[transition-state theory on ωB97M-V//r²SCAN+rVV10] amorphous Si3N4 with 4.3 NH2 and 4.3 NH per nm², carrying the product of Mo(C6H6)2 → Mo(C6H6)* + C6H6, reaction Mo(C6H6)* + H2 → MoH(C6H6)* + H* (with that H on an atom that held the fragment, with further changes of bonds), 1.16 nm² surface unit cell, gas-phase pressure of 10 Pa (remark: not checked against measurements; a lower path may exist; includes a rearrangement of the surface; its edge-sharing tetrahedra may be unusually reactive; one patch of a glass that a learned potential made; other bonds change too; the adsorbed molecule has a nearly broken bond; the precursor's own reaction is doubtful; the product can fall back, so it assumes a further step that takes 1 s; the slab has a lower form): common logarithm of the net per-site reaction rate in s⁻¹ at 150 °C, competition from other reactions ignored = -16.5, common logarithm of the net per-site reaction rate in s⁻¹ at 250 °C, competition from other reactions ignored = -13.5, common logarithm of the net per-site reaction rate in s⁻¹ at 350 °C, competition from other reactions ignored = -13.0, common logarithm of the net per-site reaction rate in s⁻¹ at 450 °C, competition from other reactions ignored = -12.7
[r²SCAN + T-matrix and Boltzmann transport] cubic diamond (carbon), As(i) center, q = +2, 1 unpaired spin, defect density 1e20 cm⁻³, without phonon-carrier scattering (remark: this method missed its lab check on dopants that give free carriers; leaves out scattering by the defect's spin or reorientation): κL reduction at room temperature = 84 %, excess thermal resistivity at room temperature = 2.2 m K/kW
[LDA on r²SCAN+rVV10 geometries] free-standing (100) film of 8 cation layers cut from body-centred tetragonal (P42/mnm) AlN, bare slab, Miller indices for a 5.3 × 5.3 × 3.1 Å cell (remark: not checked against measurements): surface energy σ (mean of both faces) = 1.78 J m-2, relative energy (bulk P63mc wurtzite taken as zero) = 307.9 meV per cation, energy of the crystal that it was cut from relative to the bulk wurtzite (P63mc) phase = 81.2 meV per cation, unsigned vacuum potential jump ΔV_vac between opposite faces = 0.00 eV
[RPBE ΔSCF on r²SCAN+rVV10 geometries] bare Co(0001), surface Co atom (bonded to H and 9 Co, and to Ge of the adsorbate; 0.1 Å above the adsorbate-free surface's top heavy atom; one of 3 alike) beside reacted GeH4 (split into GeH (on Co) and 3 × H (on Co)), coverage 1.19 per nm² (remark: its lab check passed, but had no case like this; its calibration, in a metal, may not carry over; other products may be lower; about the mean of a spin-split line): Co 2p3/2 binding energy (referenced to the Fermi level, calibrated to one measured line) = 778.19 eV
[RPBE//r²SCAN+rVV10] Br/Ru(0001) with 7.9 Br atoms nm⁻² adsorbed on the originally clean surface, removal of one surface atom as RuBr4(g), surface area of 0.76 nm² per cell (remark: not checked against measurements; an upper bound): E_rem, lowest value among the sites found, any ligands sourced from the surface = 4.89 eV
[r²SCAN on r²SCAN+rVV10 geometries] a free-standing (210) film of 6 cation layers cut from brookite (Pbca) TiO2, indexed on a 9.2 × 5.4 × 5.1 Å cell, bare (remark: not checked against measurements; these methods wrongly put other TiO2 phases below rutile): E − E_bulk(rutile, P42/mnm) = 146.6 meV per cation, bulk energy difference ΔE (parent crystal minus P42/mnm rutile) = -28.7 meV per cation
[scalar-relativistic r²SCAN] two-atom system of uncharged Re and Bi in free space, lowest-lying state found, rV(r)/(Z_1Z_2) in atomic units (remark: not checked against measurements; lacks spin-orbit coupling, which matters here): Coulomb screening function at an internuclear distance of 1.2 Å = 0.00207, Coulomb screening function at an internuclear distance of 1.3 Å = 0.00148, Coulomb screening function at an internuclear distance of 1.4 Å = 0.00106, Coulomb screening function at an internuclear distance of 1.5 Å = 0.000758, Coulomb screening function at an internuclear distance of 1.6 Å = 0.000525, Coulomb screening function at an internuclear distance of 1.8 Å = 0.000223
[RPBE//rev-vdW-DF2] the reaction CH2CH* + O* → CH2C* + OH* on Rh(211): activation energy relative to the separately adsorbed reactants = 1.21 eV